According to DFT (r2SCAN), a neutral Mn-on-Ni antisite defect (next to 4 Fe and 8 Ni) in MnFe2PtNi12 [I4/mmm, #139] (32-site supercell) has a density of states within about 0.4 eV of the Fermi level of 0.689 states/eV per atom, a spin polarisation near the Fermi level of -54.82 %, a net spin moment of the cell of 40.06 μB and a largest spin moment on one atom of 3.774 μB.
According to r2SCAN+SOC, Na2LiAu3 [P63/mmc, #194] has a density of states within about 0.4 eV of the Fermi level of 0.248 states/eV per atom.